Calculated properties

| crystal | symmetry | case | functional | remark | me* [m0] |
|---|---|---|---|---|---|
| MoWS4 | - | two-dimensional (2D) nanosheet, uniaxial strain εxx = -0.75%, x ∥ shortest lattice vector | PBEsol | doubtful | 0.45 |
| WMo3S8 | Pmm2 | - | r²SCAN+D3(BJ) | doubtful | 0.72 |
| h-boron nitride | P6_3/mmc, hexagonal | uniaxial strain ε = -2% along [11-20] | PBE | - | 0.53 |
| MoW3O8 | P-6m2, hexagonal | - | rVV10 | doubtful: the gap is so narrow that the bands may be inverted | 0.68 |